NbWSSe3 in P3m1, As substituting for Se (site 1 of 3), 1 in 12 by optB88-vdW -> electronic density of states near the Fermi level (within about 0.4 eV) 0.434 states/eV per atom
Mn<sub>2</sub>CoNi in P4/mmm, #123, (110) surface, thickness t = 8.1 Å by DFT (PBEsol) -> surface formation energy 2.45 J/m2
Li<sub>2</sub>AgP in P6<sub>3</sub>/mmc, #194, (0001) surface, thickness t = 7.6 Å by DFT (PBEsol) -> surface formation energy 0.49 J/m2
MoGeSi in I4mm, (110) surface, 6.9 Å film by MACE-MPA-0 (machine-learned potential) -> surface formation energy 1.59 J/m2